Simulation summary

monoclinic Ga2O3, Ag_Ga, charge 0, spin 1, on the Ga site with 6 O at a mean 2.00 Å, about Cs symmetry, nucleus: Ga with 6 O at 1.93 to 2.06 Å, 3.08 Å from the atom with the most spin, mean of 2 alike by hybrid DFT (HSE06) => quadrupole coupling eQVzz/h of ⁶⁹Ga -5.62 MHz, field-gradient asymmetry η 0.81, net spin on the atom (in its Voronoi cell) -0.002 electrons, net s spin on the atom (in its PAW sphere) -0.002 electrons, net p spin on the atom (in its PAW sphere) -0.002 electrons
wurtzite GaN (P63mc), Fe on Ga's site next to O on N's site, charge 0, spin 2, about Cs symmetry, nucleus: Ga with 4 N at 1.92 to 1.96 Å, 3.12 Å from the atom with the most spin, mean of 2 alike by hybrid DFT (HSE06) => quadrupole coupling eQVzz/h of ⁶⁹Ga -5.81 MHz, field-gradient asymmetry η 0.80, net spin on the atom (in its Voronoi cell) 0.007 electrons, net s spin on the atom (in its PAW sphere) 0.002 electrons, net p spin on the atom (in its PAW sphere) 0.003 electrons, net d spin on the atom (in its PAW sphere) 0.002 electrons